[harmonic transition-state theory on r²SCAN+rVV10//rev-vdW-DF2] reaction Al(C2H5)(Cp)* → Al(Cp)* + C2H5* on Al-terminated θ-CuAl2(001) (remark: the same calculation in rev-vdW-DF2 missed its lab check on barriers; a bond is so stretched that an adsorbate may be little more than its pieces; the path may not begin at the reactant's pose): base-10 logarithm of the forward reaction rate constant in s⁻¹ at 200 °C = 8.8, base-10 logarithm of the forward reaction rate constant in s⁻¹ at 300 °C = 9.4, base-10 logarithm of the forward reaction rate constant in s⁻¹ at 400 °C = 9.8
[r2SCAN] melt-quenched amorphous InGaZnO4 (quench rate 3 K/ps), O atom (neighbours Ga at 1.81 Å (which has 3 O), Zn at 1.96 Å (4 O), In at 2.20 Å (5 O); 1.99 Å from the defect) at an O vacancy (charge +1; the missing O was bonded to 3 Ga; nearest metals Ga at 1.8 Å, Ga at 2.0 Å, Ga at 2.4 Å, Ga at 2.8 Å and Zn at 3.4 Å) (remark: a learned potential made the glass; this form is never the stable one in HSE06): integrated s spin density within the atom's PAW sphere = 0.004 electrons, p-orbital spin population in the atom's PAW sphere = 0.078 electrons
[ωB97M-V/SMD//B3LYP-D4 with no outer waters] aqueous equilibrium [Sr(H2O)9]²⁺ + C2H4O7P2⁴⁻ ⇌ [Sr(C2H4O7P2)(H2O)5]²⁻ + 4 H2O, ligand, in any protonation state: 1-hydroxyethane-1,1-diphosphonate (remark: this method missed its lab check; the method's mean absolute error on like measurements is 8.1 log units): log10 of the stability constant at 25 °C = 18.6, standard Gibbs free energy of reaction at 25 °C = -106.4 kJ mol⁻¹
[rev-vdW-DF2] the reaction CH2C* → CH2* + C* on Si-terminated PtSi(011) (axes b < a < c) (remark: not checked against measurements; the surface itself rearranges): ΔEr (each adsorbed species calculated separately) = 1.27 eV
[r²SCAN on r²SCAN+rVV10 geometries] fluorinated monoclinic HfO2(-111), with 18.3 F per nm², surface Hf atom (bonded to 5 F and 4 O; 2.1 Å below the surface's top heavy atom; one of 3 alike) (remark: the surface is metastable, as it has a lower form): Bader effective charge of hafnium in the ground state = 2.75 e, Bader charge of Hf with the core hole (hole charge included) = 2.94 e
[rev-vdW-DF2] parallel bilayer of WSi2N4 on MoSi2N4 sliding from AbBcBbA BcCaCcB to AbBcBbA CaAbAaC stacking, registry given bottom first, anions in caps, strained to a shared lattice constant a (remark: not checked against measurements): cell parameter a = 2.906 Å, change in the electrostatic potential jump, upper minus lower vacuum = -275.2 mV, switchable 2D polarization (half the absolute change in out-of-plane dipole moment per unit area) = 1.219 pC/m
[ωB97M-V/SMD//B3LYP-D4] neutral aqueous hydrolysis of SiH(GeH3)(OH)–GeH3 (a cluster mimicking SiGe) at the Si–Ge bond, direct reaction in pure water with 3 more waters included explicitly, no intermediate adduct (remark: this method missed its lab check): electronic energy change on forming the reactant complex from the isolated reactants = -36.8 kJ mol⁻¹, electronic energy of the first transition state relative to the separated reactants (Si-O forms, Si-Ge breaks and H transfer) = 35.6 kJ/mol, electronic energy of the reaction intermediate (bond broken, new group bound to the centre) relative to the isolated reactants = 16.9 kJ mol⁻¹, Eel(TS2, H transfer) − Eel(separated reactants) = 20.9 kJ mol⁻¹, E_elec(PC) rel. to isolated reactants = -108.8 kJ mol⁻¹
[rev-vdW-DF2] the reaction MoO2I2* → MoOI2* + O* on Si-terminated tetragonal MoSi2(112) (remark: this method missed its lab check; the surface itself rearranges): barrier height from the adsorbed reactant to the transition state = 0.23 eV, saddle-point energy with respect to the gaseous reactant = -3.05 eV
[HSE06] interstitial H near the interface of monoclinic HfO2(001) on amorphous SiO2, 0.5 Å into the amorphous SiO2 from interface 2, bonded to 1 O at charge +1, bonded to 2 Hf at charge -1 (remark: one site in one model; the H stays a proton, with its electrons on the stack's own atoms; this method missed its lab check): 177Hf isotropic hyperfine interaction at the main spin-bearing atom, charge state 0 = 157.4 MHz
[PBEsol] OH/H-terminated Si(100)-(2×1) (one of each per dimer, all OH on the same side of the dimer row), band of the rock of CH3 bonded to Si (the highest in wavenumber of 3 such; 3 modes per cell) at the reacting site after the step O-H* + SiMe3(NMe2) → O-SiMe3* + HNMe2, cell area 1.2 nm² (remark: the product may have lower forms): harmonic vibrational frequency (intensity-weighted average) = 831 1/cm
[PBEsol] nickel disilicide (NiSi2), open ledge with line direction [11-2] on the (111)-oriented surface, CaF2 structure, unreconstructed (132) vicinal slab, stoichiometric single-height steps separated by 7.6 Å terraces ending in an intact Si-Ni-Si sandwich, energetically preferred edge in PBEsol midway between the Si-rich and Ni-rich limits, most undercoordinated atom Si with 5 neighbors, for the nickel atom having 6 neighbors in a 2.80 Å radius: outward relaxation perpendicular to the vicinal surface relative to the bulk-terminated position = -0.12 Å, average bond length change relative to bulk = -1.4 %, mean energy of the filled d states (EF set to zero) = -2.87 eV
[rev-vdW-DF2//r²SCAN+rVV10] w-CoO(0001) with a bridging OH density of 5.7 × 10¹⁴ cm⁻² (Co native oxide model), reaction OH* + EtOH → OEt* + H2O (EtOH = ethanol), 1.40 nm² supercell (remark: not checked against measurements; this method nearly closes the oxide's gap): energy change of reaction from isolated reactants to adsorbed products = -1.27 eV, net reaction energy with reactants and products at infinite separation = 0.08 eV, energy of the separated products relative to the separated reactants, with surface annealing = -0.14 eV, gaseous product desorption energy = 1.35 eV